Simulation summary

[HSE06] CaIrO₃ (P6₃22), substitutional Sb on the Ir site, 1 in 6: density of states within about 0.4 eV of the Fermi level = 0.373 states/eV per atom